First-principles data

YSrO (C2/m, #12), (001) surface plane, 7.8 Å slab | r²SCAN+D3(BJ)-ATM | workfunction 2.51 eV
NiCoGe, (10-10) thin film, film thickness ~11 Å, plane indexed on the ordered lattice, Ir replacing the outermost Co atoms | r2SCAN | magnetic moment 0.30 μB/atom
Ni2Co2Ru3 (Cm, #8) | BEEF-vdW | magnetic moment 0.25 μB/atom
Al5GaP3Sb3 (Pmm2, #25), neutral Al vacancy (VAl) (next to 4 P), 24-site supercell | LDA (remark: doubtful) | total magnetization of the cell 0.356 Bohr magnetons | largest on-site spin moment 0.084 Bohr magnetons